Computed values

SrCuGe [P63/mmc]
functional: DFT-PBEsol
density of states within about 0.2 eV of the Fermi energy: 0.823 states/eV per atom

Cs2TaF2Br4 [C2/m], neutral Ta interstitial, 36-atom cell
functional: DFT-HSE06
density of states within about 0.4 eV of the Fermi energy: 0.235 states/eV per atom

NbSeSI2 [P-1, triclinic]
functional: mTASK
average electron effective mass: 1.44 m0

Zr6RuIn2 [P-62m]
functional: DFT-PBEsol
second-order elastic constant C33: 159.6 GPa
second-order elastic constant C44: 47.65 GPa
polycrystalline Poisson's ratio ν (Hill average): 0.325
speed of sound (longitudinal, polycrystalline): 4.692 km/s
polycrystalline shear wave velocity: 2.387 km/s
elastic Debye temperature θD: 287.8 K

Cu2SnTe3 [Cm, monoclinic]
functional: vdW-DF2
density of states within about 0.4 eV of the Fermi energy: 0.245 states/eV per atom

Sn2Si5CGe6 [P1], neutral Si vacancy (site 2 of 3), 42-atom cell, from the pure elements
functional: DFT-PBEsol
remark: doubtful
defect formation enthalpy ΔHf: 1.87 eV

MoNi4 [I4/m, tetragonal]
functional: DFT-r2SCAN
bulk modulus B: 249 GPa

ZrRhAs [P31m, trigonal]
functional: DFT-r2SCAN
length of lattice vector a: 6.680 Å
lattice parameter c: 3.864 Å

V5Cr [Cmmm, orthorhombic], neutral vanadium monovacancy (site 1 of 3), periodic cell with 24 atoms
functional: DFT-HSE06
density of states within about 0.4 eV of the Fermi energy: 1.008 states/eV per atom

Hf3Mn2Pd [P4/mmm, tetragonal], (110) surface plane, film 4.5 angstroms in thickness
functional: DFT-PBEsol
vacuum work function: 3.94 eV

BaOs4Sb12 [Im-3, cubic]
functional: DFT-HSE06
density of states within about 0.4 eV of the Fermi energy: 0.627 states/eV per atom

CdHgO2 [R-3m], (11-20) surface, 5.2 Å film
functional: DFT-PBEsol
surface energy σ: 0.51 J/m2

ordered Zr3In0.75Ga0.25 [P4/mmm, tetragonal], neutral indium monovacancy (site 2 of 2), periodic cell with 32 atoms
functional: DFT-r2SCAN
average nearest-neighbor outward relaxation at the defect site: -0.017 Å
largest host-atom relaxation distance: 0.061 Å

GaSn2Bi [I-42d], (110) surface, 4.5 Å film
functional: DFT-r2SCAN
remark: doubtful
vacuum work function: 4.15 eV

PdNi2Al3 [P4/mmm]
functional: DFT-r2SCAN
formation enthalpy: -0.74 eV atom⁻¹

Hf5TiC3N3 [P3m1, trigonal], oxygen substituting for carbon (site 1 of 3), 1/9 substitution
functional: DFT-HSE06
density of states within about 0.4 eV of the Fermi energy: 0.224 states/eV per atom